First-principles data

With HSE06 on r2SCAN geometries, we obtain for an H atom (of a hydroxyl; nearest O at 0.983 and 1.78 Å; its O has Ga at 1.88 Å (which has 4 O), Zn at 2.27 Å (5 O)) at interstitial H (charge -1; as a hydroxyl; nearest metals Zn at 2.2 Å, Ga at 2.4 Å, Ga at 2.6 Å, In at 2.7 Å and Ga at 3.1 Å) in InGaZnO₄ in the amorphous phase (remark: such values missed their lab check, which had only other elements; a learned potential made the glass; the structure isn't a minimum in HSE06; metals trap two of the electrons, and in HSE06 such forms are almost never as stable as charge +1; includes a lasting rearrangement of the glass) a ²H quadrupole coupling C_Q (eQV_zz/h) of 0.241 MHz and an asymmetry parameter of the nuclear quadrupole interaction of 0.10.